Computed values

Crystal, System, Theory, Remark, "log₁₀ of the net reaction rate per surface site (s⁻¹) at 150 °C, side reactions ignored", "log₁₀ of the net reaction rate per surface site (s⁻¹) at 250 °C, side reactions ignored", "log₁₀ of the net reaction rate per surface site (s⁻¹) at 350 °C, side reactions ignored"
clean W(110), "reaction HfCp(NMe2)3 → C11H22HfN3* + H* (by C-H scission; HfCp(NMe2)3 = (cyclopentadienyl)tris(dimethylamido)hafnium) at a full inhibitor layer of 2,2,6,6-tetramethyl-3,5-heptanedione (enol) (bound by Hthd → C11H19O2* + ½ H2; 1.3 per nm²), surface cell area 1.48 nm², p = 10 Pa", transition-state theory on optB88-vdW//r2SCAN+rVV10, "not checked against measurements; a product has no bond to the surface, and might desorb; assumes that the H is carried off; with estimated vibrations", -7.9, -7.7, -7.6